Calculated properties

Ba2PtPdGa6 (space group R-3m), Al substituting for Ga, 1 in 18 / HSE06 / energy of substitution -0.08 eV
(010)-oriented Ni7Zn3 surface (space group C2/m), 5.4 Å thin film / SevenNet-0 (machine-learned potential) / surface energy 1.70 J m-2
B1 TaC, Pd dopant on a Ta site (Pd(Ta)), site fraction 1/16 / PBEsol (remark: doubtful) / energy of substitution 5.10 eV
Zr4NS, (110) film, about 8 Å thick ({100} on the underlying tetragonal axes), with Se for the outermost S / r²SCAN / vacuum work function 3.01 eV
InCoTiS3 (space group P21/m), Zr substituting for Ti, 1 in 6 / PBEsol / a-axis lattice constant 8.188 Å / unit-cell parameter b 3.440 Å / unit-cell parameter c 8.661 Å / average nearest-neighbor distance at the 8-coordinate dopant site 2.622 Å / per-atom volume change ΔV/V_0 1.525 %
V2WFe (space group Fm-3m), neutral Fe vacancy (Vac(Fe)), 32-atom supercell, referenced to the pure elements / PBEsol / defect formation enthalpy ΔH_f 3.34 eV
YCu4Ga8 (space group C2/m), neutral C interstitial, 26-atom cell, from the pure elements / HSE06 (remark: doubtful: it includes the strain energy of another functional's geometry) / defect formation enthalpy ΔH_f 2.52 eV
ZrTiCSe (space group P-6m2) / r²SCAN / N(E) within ~0.4 eV of E_F 0.283 states/eV per atom
MgTe, slab model of the (010) surface, with a thickness of about 14 Å / HSE06 / electron affinity (EA) 3.06 eV
UOSe (space group P4/nmm) / HSE06 (remark: doubtful) / N(E) within ~0.4 eV of E_F 0.009 states/eV per atom
TiVC (space group I4_1md) / mBEEF (remark: doubtful: it includes the strain energy of another functional's geometry) / heat of formation -0.54 eV/atom
(100)-oriented Ni6SiS2 surface (space group I4mm), 5.2 Å thin film / PBEsol / N(E) within ~0.2 eV of E_F 0.853 states/eV per atom